Formula	System	Method	Remark	Segregation energy from the film's middle (negative if favorable) [eV per In]
freestanding HfO₂ membrane with (-111) faces and 6 cation layers, derived from the monoclinic P21/c polymorph	bare, doped with 2 In for Hf and 1 O vacancy per 44 Å² cell, dopants in the second cation layer	one-shot HSE06 on r2SCAN+rVV10 orbitals and geometries	the same calculation in r2SCAN+rVV10 missed its lab check	-0.038